Simulation summary

crystal & theory & remark & result \\
\hline
Fm-3m Ag(100) on P42/mnm MgSb2O6(100) & r2SCAN+rVV10 & this method failed a lab check: work of separation & work of separation 1.14 J/m² \\
Pm$\bar{3}$m TmTl(100)/Fm$\bar{3}$m HoTe(100) junction & r2SCAN+rVV10 & - & work of separation 1.50 J/m²; shortest distance across 2.90 Å; contact potential 0.0277 eV \\
Fm$\bar{3}$m TiN(100)/P6$_3$/mmc C(0001) junction & r2SCAN+rVV10 & - & work of separation 0.576 J/m²; shortest distance across 3.28 Å; contact potential -1.49 eV \\
Pnma LaYO$_3$(100)/Pm$\bar{3}$m BaSnO$_3$(110) junction & r2SCAN+rVV10 & - & work of separation 2.80 J/m²; shortest distance across 2.08 Å; interface dipole -0.706 eV \\
I$\bar{4}$2d CuAlTe$_2$(110)/I$\bar{4}$ ZnIn$_2$Te$_4$(100) junction & r2SCAN+rVV10 & - & work of separation 0.358 J/m²; shortest distance across 2.53 Å; interface dipole -0.567 eV \\
P-3m1 Ag2F(01-11) on Fm-3m TaC(100) & r2SCAN+rVV10 & - & work of separation 1.96 J/m²; shortest distance across 2.03 Å; contact potential 1.08 eV \\
R3m GeTe(11$\bar{2}$0)/I4/mmm Ba$_2$ZrO$_4$(001) junction & r2SCAN+rVV10 & - & work of separation 0.723 J/m²; shortest distance across 1.76 Å; interface dipole 1.81 eV \\
Pm$\bar{3}$m RuAl(111)/P6$_3$/mmc Nb$_2$GaC(0001) junction & r2SCAN+rVV10 & - & work of separation 5.25 J/m²; shortest distance across 2.30 Å; contact potential -0.401 eV \\